Computed values

rev-vdW-DF2 predicts that IrF adsorbed on N-precovered Ir(211) with 3.7 N atoms per nm² (1.09 nm² cell) (remark: this method missed its lab check on clean surfaces) has an E_form (ref. Ir(s), HF(g), H2(g)) of 0.04 eV and an E_ads − E_ads(clean surface), positive if weaker of 0.28 eV.

rev-vdW-DF2 gives SiI on Si-terminated NiSi2(111) (remark: this method missed its lab check) a formation energy taking SiH4(g), HI(g) and H2(g) as reference states of -1.11 eV.

r2SCAN predicts that self-trapped holes (a peroxide at charge +2) in amorphous In-Ga oxide (In:Ga = 1:2) (on atoms within a few Å of an O site at the top of the valence band, originally bonded to Ga at 1.95 Å, In at 2.14 Å, In at 2.23 Å, Fermi level at the conduction band minimum, against the perfect film) (remark: a learned potential made the glass; not checked against measurements, and a related check on crystals missed; one site in one model) has an E^f (q = +2) of 2.58 eV.

RPBE//rev-vdW-DF2 gives oxygen adatom on nitrogen-precovered ruthenium (0001) (5.9 × 10¹⁴ N atoms/cm²) (1.02 nm² cell) (remark: the same calculation in rev-vdW-DF2 missed its lab check on clean surfaces) a formation energy referenced to gas-phase H2O and H2 of 0.59 eV and an E_ads − E_ads(clean surface), positive if weaker of 0.77 eV.

RPBE//rev-vdW-DF2 gives cyclo[C(CH2CH3)(O)CHCHCHCH] adsorbed on Ni(111) (remark: the same calculation in rev-vdW-DF2 missed its lab check) a formation energy taking CH4(g), H2O(g) and H2(g) as reference states of 9.08 eV.

HSE06 (relaxed in HSE06) predicts that O interstitial in amorphous In-Zn-O (In:Zn = 1:1) (at a site where it rests at charge 0 as a peroxide ion, with O bonded to In at 2.16 Å, In at 2.16 Å, and O bonded to Zn at 2.01 Å, In at 2.23 Å, Fermi level at the conduction band minimum, against ½O2) (remark: a learned potential made the glass; not checked against measurements, and a related check on crystals missed; one site in one model) has an E^f (q = 0) of 0.66 eV, an E^f (q = -1) of 0.69 eV and an E^f (q = -2) of -0.39 eV.

optB88-vdW//rev-vdW-DF2 gives Ni(CH3CH(CH3)NC(CH3)NC(CH3)CH3)(iPr-amd) adsorbed on Ni-terminated δ-Ni2Si(100) (axes b < a < c) (iPr-amd: N,N'-diisopropylacetamidinate) (remark: the same calculation in rev-vdW-DF2 missed its lab check; some starts fell apart, so it may be short-lived) a formation energy relative to Ni(s), CH4(g), NH3(g) and H2(g) of 10.94 eV.

DD-PBE0 gives F interstitial in amorphous Ga-Zn-O (Ga:Zn = 1:1) (at a site where it rests at charge -1 as a fluoride ion, with F bonded to Ga at 1.87 Å, Zn at 2.15 Å, Fermi level at the conduction band minimum, against ½F2) (remark: a learned potential made the glass; not checked against measurements; one site in one model) an E^f (q = -1) of -4.64 eV.

r²SCAN+rVV10//rev-vdW-DF2 predicts that an adsorbed Ru atom on the Al-terminated RuAl(100) surface precovered with 5.6 CH3/nm² (1.07 nm² cell) (remark: the same calculation in rev-vdW-DF2 missed its lab check on clean surfaces) has a formation energy against Ru(s) of 1.15 eV and an E_ads − E_ads(clean surface), positive if weaker of -0.68 eV.

RPBE//rev-vdW-DF2 gives Cp adsorbed on Si-terminated C49-TiSi2(021) (axes a < c < b) (remark: the same calculation in rev-vdW-DF2 missed its lab check) a formation energy referenced to gas-phase CH4 and H2 of 6.79 eV.

r²SCAN+rVV10//rev-vdW-DF2 gives SiHBr2 adsorbed on Si-terminated tetragonal MoSi2(112) (remark: the same calculation in rev-vdW-DF2 missed its lab check) a formation energy taking HBr(g), SiH4(g) and H2(g) as reference states of -2.80 eV.

r²SCAN+rVV10//rev-vdW-DF2 gives Al(Me-amd)(CH3)/Al3Sc(111) (Al/Sc termination) (Me-amd: N,N'-dimethylacetamidinate) (remark: the same calculation in rev-vdW-DF2 missed its lab check) a formation energy relative to Al(s), CH4(g), NH3(g) and H2(g) of 3.35 eV.